{"compound": "CSn₂N₄", "space_group": "Pm", "method": "r2SCAN", "remark": "doubtful: it includes the strain energy of another functional's geometry", "formation energy per atom [eV per atom]": 0.70}
{"compound": "magnesium monoxide", "method": "PBEsol", "calculated minimum direct band gap [eV]": 4.400, "experiment": "band gap = 7.8 eV (magnesia)"}
{"compound": "Hf₂ZrS₅Se", "space_group": "P3m1", "system": "ε_biax = -1.5% in the (0001) plane", "method": "MACE-MPA-0+D3(BJ) (machine-learned potential)", "V/N [Å³/atom]": 21.7}
{"compound": "Ba2ZrMoO6", "space_group": "Fm-3m", "method": "r2SCAN", "net magnetic moment μ [μB/atom]": 0.20}